Calculated properties

Ga₆PdY (P4/mmm, tetragonal)
functional: HSE06
remark: doubtful: it includes the strain energy of another functional's geometry
energy of formation: -0.5 eV per atom

Al₃Fe₆Si₂V (Cmmm, orthorhombic), under uniaxial strain of +1.6% in the [001] direction, other dimensions fixed
functional: r2SCAN
remark: without LO-TO splitting
top optical phonon: 393 cm⁻¹

Cd₄S₅Sn (I4/mmm, tetragonal), under 2 GPa pressure
functional: r2SCAN
lattice constant a: 3.884 Å
lattice constant c: 27.25 Å
density: 5.888 g/cm³
mean distance to the nearest neighbour: 2.689 Å
shortest distance from S to its first shell of neighbours: 2.672 Å
longest distance from S to its first shell of neighbours: 2.806 Å

Mg₅Pt₃ (Cmmm, orthorhombic)
functional: LDA
density of states within about 0.2 eV of the Fermi level: 0.307 states/eV per atom

Ca2Nb2O7 (C2/m)
functional: sX-LDA
calculated band gap: 5.5 eV
measured: Ca2Nb2O7 (phase not stated): band gap 4.3 eV (powder)

ordered Sr₂Cd₀.₅Hg₀.₅PAs (Pm, monoclinic)
functional: MACE-MPA-0 (machine-learned potential)
volume: 31 Å³ per atom

Al₃CoCr₂ (P4/mmm, tetragonal)
functional: MACE-MPA-0 (machine-learned potential)
remark: not the ground state; without LO-TO splitting
top optical phonon: 340 cm⁻¹

Cu₅Si (R32, rhombohedral), fixed Cu₅Ge cell
functional: PBEsol
density of states within about 0.2 eV of the Fermi level: 0.293 states/eV per atom

Au₂CaScTa (I4̄m2, tetragonal)
functional: r2SCAN
remark: doubtful
resistivity from phonons at 300 K (in the basal plane): 126.6 μΩ cm
resistivity from phonons at 300 K (along c): 139.3 μΩ cm
electron-phonon coupling constant λ: 0.344
electrons' mean free path at 300 K: 3.983 nm

CCaMnO₆Si (R3, rhombohedral)
functional: r2SCAN+rVV10
remark: doubtful
hole mass (harmonic mean over directions): 5.500 m_e

BeS₂Zn (Pmc2₁, orthorhombic)
functional: DD-r2SCANH
calculated band gap: 4.9 eV

Cd₆S₅Se (Pmm2, orthorhombic)
functional: Stillinger-Weber (force field)
volume: 25 Å³ per atom

La₄O₉Sc₂ (P3m1, trigonal)
functional: PBEsol
energy of formation: -3.4 eV per atom

OSSi (I2₁2₁2₁, orthorhombic)
functional: r2SCAN+D3(BJ)-ATM
volume: 18 Å³ per atom

BKMgO₃ (C2/c, monoclinic)
functional: HSE06
calculated band gap: 6.2 eV

Pt₃SiY₂ (R3̄m, rhombohedral)
functional: PET-OMat-S (machine-learned potential)
energy of formation: -1.1 eV per atom